With r2SCAN+rVV10, we obtain for W(111) [Pm-3n]/Fe3Al2Si3(001) [P-1] (remark: this method failed a lab check: work of separation) a W_sep of 5.65 J/m2.

Calculations on P63/mmc Ti2GaN(0001) on Fm-3m Cu(111), fit 3 with r2SCAN+rVV10 yield a W_sep of 4.31 J/m2, a minimum atom–atom distance between film and substrate of 2.42 Å and a contact potential difference (CPD) of -0.0451 eV.

With r2SCAN+rVV10, we obtain for Ra(100) [Im-3m]/Lu(10-10) [P63/mmc] a W_sep of 0.970 J/m2, a minimum atom–atom distance between film and substrate of 3.55 Å and a contact potential difference (CPD) of -1.37 eV.

With r2SCAN+rVV10, we obtain for CsF(100) [Fm-3m]/SrTiO3(100) [Pm-3m] a W_sep of 0.712 J/m2, a minimum atom–atom distance between film and substrate of 1.95 Å and an interfacial dipole energy of -2.08 eV.

Calculations on GeSe(100) [Pnma]/SrMg2N2(10-11) [P-3m1] with r2SCAN+rVV10 yield a W_sep of 0.945 J/m2, a minimum atom–atom distance between film and substrate of 1.76 Å and an interfacial dipole energy of 0.963 eV.

With r2SCAN+rVV10, we obtain for Sn(100) [I41/amd]/Li(110) [Im-3m] a W_sep of 1.61 J/m2, a minimum atom–atom distance between film and substrate of 2.76 Å and a contact potential difference (CPD) of 0.903 eV.

With r2SCAN+rVV10, we obtain for SrSn(010) [Cmcm]/Cu(110) [Fm-3m], lattice match 2 a W_sep of 1.53 J/m2, a minimum atom–atom distance between film and substrate of 2.79 Å and a contact potential difference (CPD) of -2.49 eV.

Calculations on Co2B(110) [I4/mcm]/Ru(0001) [P63/mmc] with r2SCAN+rVV10 yield a W_sep of 4.86 J/m2, a minimum atom–atom distance between film and substrate of 2.31 Å and a contact potential difference (CPD) of -0.210 eV.

With r2SCAN+rVV10, we obtain for MoC(10-10) [P-6m2]/La2O3(0001) [P-3m1] (remark: this method failed a lab check: work of separation) a W_sep of 1.34 J/m2.

With r2SCAN+rVV10, we obtain for P4/mmm TiAlN2(001) [rock salt (100)] on Im-3m W(100) a W_sep of 4.13 J/m2, a minimum atom–atom distance between film and substrate of 2.33 Å and a contact potential difference (CPD) of -2.71 eV.

With r2SCAN+rVV10, we obtain for BaF2(110) [Fm-3m]/InAs(110) [F-43m] a W_sep of 0.627 J/m2, a minimum atom–atom distance between film and substrate of 2.25 Å and an interfacial dipole energy of -2.16 eV.

Calculations on P63/mmc Ti2AlC(0001) on P-3m1 BaMg2P2(10-11) with r2SCAN+rVV10 (remark: this method failed a lab check: work of separation) yield a W_sep of 1.79 J/m2.